HSE06 on r²SCAN geometries predicts that a Ga atom (bonded to 4 O; 3.15 Å from the defect) at interstitial H (charge -1; as H on metal; nearest metals Ga at 1.6 Å, In at 2.9 Å, Zn at 2.9 Å, In at 3.1 Å and Zn at 3.1 Å) in amorphous InGaZnO4 of low density (4.75 g/cm³) (remark: such values missed their lab check; a learned potential made the glass; the structure isn't a minimum in HSE06; usually not the lowest form at this charge; includes a lasting rearrangement of the glass) has a quadrupole coupling C_Q of ⁷¹Ga of -20.9 MHz.